First-principles data

compound & system & functional & remark & interlayer gap d between layers 1 and 2 from the bottom, measured between facing atomic planes [Å] & interlayer gap d between layers 2 and 3 from the bottom, measured between facing atomic planes [Å] & interlayer gap d between layers 3 and 4 from the bottom, measured between facing atomic planes [Å] & interlayer gap d between layers 4 and 5 from the bottom, measured between facing atomic planes [Å] & interlayer gap d between layers 5 and 6 from the bottom, measured between facing atomic planes [Å] \\
\hline
WS2 multilayer of 6 layers in the AbA BcB CaC BcB AbA BcB stacking order & anion positions in capital letters, lowest atomic plane first & DFT-LDA & not checked against measurements & 2.934 & 2.941 & 2.942 & 2.943 & 2.936 \\
6-layer stack of BN in Ab Ca Bc Ca Ab Bc stacking & anion positions in capital letters, lowest atomic plane first & DFT-LDA & not checked against measurements & 3.228 & 3.229 & 3.229 & 3.233 & 3.228 \\
6-layer MoS2 with AbA BcB CaC AbA CaC BcB stacking & anion positions in capital letters, lowest atomic plane first & DFT-LDA & not checked against measurements & 2.888 & 2.897 & 2.899 & 2.897 & 2.888 \\